Simulation summary

Formula; Symmetry; Theory; Result
LaCu6Ga4; P-6m2; r²SCAN; "La 5d PDOS per atom integrated over occupied states 2.5; E_F-referenced center of mass of the occupied La 5d partial DOS -2.32 eV; La 4f PDOS per atom integrated over occupied states 0.1; E_F-referenced center of mass of the occupied La 4f partial DOS -1.96 eV; Cu 3d PDOS per atom integrated over occupied states 9.7; E_F-referenced center of mass of the occupied Cu 3d partial DOS -3.26 eV"
monoclinic RbBiBr4; C2/c; r2SCAN+rVV10; "Bi–Br nearest-neighbor distance 2.77 angstrom; Rb–Br nearest-neighbor distance 3.37 angstrom"
cubic V6GeAs; Pm-3; r²SCAN; "elastic tensor component C11 373 GPa; elastic tensor component C12 120 GPa; elastic tensor component C44 84.0 GPa"
tetragonal Y2Pd4GeSi3; P-4m2; r²SCAN; "Pd–Si nearest-neighbor distance 2.38 angstrom; Pd–Ge nearest-neighbor distance 2.47 angstrom; Y–Pd nearest-neighbor distance 3.18 angstrom"